Computed values

Compound  Space group  System  Theory  Remark  Computed band gap [eV]
SnWTe4  P-6m2  -1.5% biaxial strain in the (0001) plane  rev-vdW-DF2  -  0.0
Hf₂SnBaO₆  Pmm2  -  r2SCAN  -  3.6
MgHgSe2  P63mc  -  revPBE  -  0.3
molybdenum triselenide  P2₁/m  -  PBE  doubtful: the gap is so narrow that the bands may be crossed or inverted  0.0